First-principles data

PBEsol run on (325̄2) twin boundary in zirconium with the hexagonal close-packed structure (remark: the same calculation in r2SCAN missed its lab check; a lower structure may exist; may depend on the cell's size) finished: GBE (grain boundary energy) = 0.542 J m-2
r2SCAN run on (213̄2) twinning boundary in Hf (hcp) (remark: this method missed its lab check) finished: grain boundary energy (γ_gb) = 0.988 J m-2, excess volume per unit area = 0.08 angstrom
RPBE run on (112̄3)/(112̄3) symmetric tilt interface with common [11̄00] axis between two grains of hcp Os (remark: the same calculation in r2SCAN missed its lab check) finished: GBE (grain boundary energy) = 2.164 J m-2
PBEsol run on (1 1 2̄ 11)/(1 1 2̄ 11) symmetric tilt interface with common [11̄00] axis between two grains of hcp Ru (remark: the same calculation in r2SCAN missed its lab check) finished: GBE (grain boundary energy) = 2.265 J m-2